Simulation summary

crystal  symmetry  case  method  heat of formation [eV/atom]
LaPtGe2  Cmcm  -  HSE06 hybrid DFT  -1.07
tetragonal Zr₂PdPtCu₂In₂  P-4m2, No. 115  1/1 SL  DFT (PBEsol)  -0.54
trigonal NbPtSe₃Te  P3m1, No. 156  -  rVV10  -0.44
cubic Ti₃Ni  Pm-3n, No. 223  -  PET-OMat-S (machine-learned potential)  -0.20